Computed values

* BTe (C2/m): hybrid DFT (HSE06) calculated band-gap energy 2.44 eV
* intermetallic Pa2CuAu3 (Pmm2): DFT (r2SCAN) formation energy per atom -0.26 eV atom⁻¹
* K3Bi3HfS8 (R-3m): r²SCAN+rVV10 cell volume per atom 26.9 Å³/atom
* sodium strontium manganese oxide NaSr5Mn6O18 (Cmc21): DFT (r2SCAN) formation energy per atom -2.46 eV atom⁻¹
* half-Heusler HfPtGe: DFT (r2SCAN) bulk modulus B 164 GPa
* cadmium beryllium sulfide CdBeS2 (P41212): r²SCAN+rVV10 D_calc 3.93 g/cm3, E_compound − E_competing phases 80 meV atom⁻¹, E_coh 3.77 eV atom⁻¹
* RbTi2O4F (Pna21): hybrid DFT (HSE06) calculated band-gap energy 4.61 eV
* Y2W5O2 (I4/mmm): r²SCAN+rVV10 modulus of rigidity (G) 130 GPa, Young's modulus 329 GPa
* La2BC (C2/m): DFT (r2SCAN) D_calc 5.16 g/cm3, E_compound − E_competing phases -40 meV atom⁻¹, E_coh 5.83 eV atom⁻¹, DOS at EF 0.69 per eV per atom
* BeZr2SiTe2 (P-4m2): DFT (r2SCAN) D_calc 5.76 g/cm3, E_compound − E_competing phases 353 meV atom⁻¹, E_coh 4.64 eV atom⁻¹, DOS at EF 0.32 per eV per atom
* Mn4Co5Si4 (P-43m): DFT (r2SCAN) D_calc 6.36 g/cm3, E_compound − E_competing phases 210 meV atom⁻¹, E_coh 4.50 eV atom⁻¹, DOS at EF 0.30 per eV per atom
* magnesium cadmium platinum oxide MgCdPtO4 (P4122): derived from HSE06, and from the study of doping limits (r²SCAN, against HSE06's band edges) Fermi energy range ΔEF between the two doping limits 1.57 eV